Simulation summary

Calculations on Bi(0001) on GaN(11−20) (wurtzite structure) with r2SCAN+rVV10 (remark: this method failed its lab check) yield an interfacial work of separation of 0.59 J m-2, a work of adhesion (limited to the metal's work of cohesion) of 0.59 J m-2 and a θc of 27 deg.
With DFT-r2SCAN, we obtain for a TiAl3/6H-SiC (000-1) Schottky contact an interfacial energy of 1.61 J m-2.
Calculations on an YSn3/diamond (111) Schottky contact with DFT-r2SCAN yield an interfacial energy of 2.72 J m-2.
With DFT-r2SCAN, we obtain for a MoSi2/In2AsP (110) Schottky contact an interfacial energy of 1.86 J m-2.
Calculations on the a-Ho0.7Si0.3O1.65/GaN interface with DFT-r2SCAN (remark: a learned potential made the glass) yield a mass density of the insulator of 6.822 g/cm³ and an ε_inf (insulator) of 3.325.
With r2SCAN+rVV10 with HSE06 band edges, we obtain for an orthorhombic Cu2HgSiSe4 (110)/orthorhombic InGaN2 (110) [wurtzite (10-10)] heterostructure a band offset VBM(film) − VBM(substrate) of 0.92 eV and a band offset CBM(film) − CBM(substrate) of 0.37 eV.
With r2SCAN+rVV10, we obtain for Pm-3m TaIr3(100) on P4/nmm SnO(001) a smallest cross-interface atomic separation of 2.48 Å and an interface dipole potential of 1.44 eV.
With r2SCAN+rVV10, we obtain for Hf-ended SrHfO3 (101) with a Pt (111) overlayer an interlayer distance at the interface of 2.14 Å.
Calculations on copper containing dissolved beryllium with DFT-r2SCAN yield a sensitivity of stacking-fault energy to solute concentration of -2.204 mJ/m² per at.%, a stacking fault energy at zero solute concentration of 51.074 mJ/m² and a solute misfit volume of -2.802 Å³.
Calculations on a tetragonal YSi2 (001)/trigonal Ge3N4 (10-10) stack with r2SCAN+rVV10 (remark: this method failed a lab check: work of separation) yield an interfacial work of separation of 2.48 J m-2.
With DFT-r2SCAN, we obtain for a Ni3Ge/AlAs (001) Schottky contact an interfacial energy of 1.19 J m-2.
Calculations on the interface of AlAs1−xPx (x = 0.1875) with AlAs1−xPx (x = 0.4375), (001) orientation, at the in-plane lattice constant of GaAs with HSE06 + SOC yield a band offset CBM(second layer) − CBM(first layer) of -0.126 eV, a band offset VBM(first layer) − VBM(second layer) of 0.081 eV, a calculated Eg(first layer) of 1.959 eV and a calculated Eg(second layer) of 1.914 eV.
With DFT-HSE06, we obtain for N in place of Si at the interface of SiO2 on Si(001), rough model (1.69×10¹⁴ per cm²) (remark: another sort of site lies lower; a lone dopant may differ; an idealized interface; this method failed its lab check) an upward shift of the SiO2 band edges relative to silicon caused by the dopant of -0.07 eV.
Calculations on a cubic AlP (110)/cubic GaP (110) stack with r2SCAN+rVV10 yield an interfacial work of separation of 2.22 J m-2, a min. cross-interface atomic distance of 2.35 Å and an interface dipole energy of -0.15 eV.
Calculations on a cubic CsAu (110)/monoclinic ZrS3 (001) stack with r2SCAN+rVV10 yield an interfacial work of separation of 0.32 J m-2, a smallest cross-interface atomic separation of 3.27 Å and an interface dipole potential of -0.84 eV.
Calculations on an Y3Si5/Si (100) Schottky contact, with interfacial Zn with DFT-r2SCAN yield an interfacial energy of 0.97 J m-2.
Calculations on Er3Si5 on Si(111), with segregated As with DFT-r2SCAN yield an interfacial energy of 0.26 J m-2.
With r2SCAN+rVV10, we obtain for P63/mmc Ta3AlC2(0001) on Pbcn CaNb2O6(010) (remark: this method failed a lab check: work of separation) an interfacial work of separation of 2.50 J m-2.
With r2SCAN+rVV10 with HSE06 band edges, we obtain for a tetragonal Ba3In2O6 (001)/hexagonal MnTe (10-10) heterostructure a band offset VBM(film) − VBM(substrate) of 0.00 eV and a band offset CBM(film) − CBM(substrate) of 1.05 eV.
Calculations on a tetragonal ZnAl2Se4 (100)/tetragonal BaCu2O2 (001) heterostructure with r2SCAN+rVV10 with HSE06 band edges yield a band offset VBM(film) − VBM(substrate) of -2.34 eV and a band offset CBM(film) − CBM(substrate) of -1.70 eV.
Calculations on a cubic Si (111)/trigonal BiPO4 (0001) heterostructure with r2SCAN+rVV10 with HSE06 band edges yield a band offset VBM(film) − VBM(substrate) of 2.36 eV.
With r2SCAN+rVV10, we obtain for a tetragonal ZnSnP2 (110)/cubic GaP (110) heterostructure (remark: not checked against measurements) a band offset VBM(film) − VBM(substrate) of 0.17 eV and a band offset CBM(film) − CBM(substrate) of -0.31 eV.
Calculations on a Zr/AlGaAs2 (001) Schottky contact with DFT-r2SCAN yield an interfacial energy of -1.40 J m-2.
With r2SCAN with HSE06 band edges, we obtain for a TaB2/InGaAs2 (001) Schottky contact (remark: this method failed a lab check: a barrier's change between two contacts on one III–V crystal; this method failed a lab check: a barrier's change between two nitrides or other such compounds on Si or Ge) an n-type Schottky barrier of -0.07 eV and a p-type Schottky barrier of 0.59 eV.